Computed values

a-InZnO (In:Zn = 2:1), O atom (bonded to 4 In at 2.13 to 2.29 Å), defect-free quenched configuration #4; HSE06 on r2SCAN geometries (remark: such values missed their lab check; a learned potential made the glass); nuclear quadrupole coupling constant C_Q of ¹⁷O: -1.45 MHz
diffusion of the interstitial O along the coincidence interface of tetragonal MoSi2(110) with Ti-terminated TiN(111), matched at 4:9 surface cells, rotated by 0.1°, TiN strained by 0.9% and 0.6%; r2SCAN (remark: this method missed its lab check; an idealized interface); barrier height for diffusive migration along [-111]: 1.72 eV; activation energy for in-plane migration normal to [-111]: 1.72 eV; lowest activation energy for migration along the boundary minus that in the bulk: 0.86 eV; migration barrier in the easiest direction minus the bulk's, plus the segregation energy: -3.01 eV
SiH2I2* → SiH2I* + I* step on CoSi2(111) with Si termination and 3.4 EtCp per nm² preadsorbed, cell cross-section 1.49 nm^2; optB88-vdW//rev-vdW-DF2 (remark: not checked against measurements; the layer rearranges into a higher form than its reference, and a lower one may exist; the layer has a lower arrangement that the search missed); surface reaction energy ΔE, each adsorbate in its own cell: -0.86 eV
low-cristobalite SiO2(101) (single-silanol coverage: 4.9 nm⁻²), band of the symmetric Mo-Cl stretch of Cl bonded to Mo (one mode per cell) at the reacting site before the step O-MoCl4* + AlEt3 → O-MoEtCl3* + AlEt2Cl (earlier: MoCl5 binds at O-H and loses Cl as HCl), supercell cross-section 1.6 nm²; rev-vdW-DF2 (remark: such values missed their lab check in r2SCAN+rVV10); ω_harm: 392 cm-1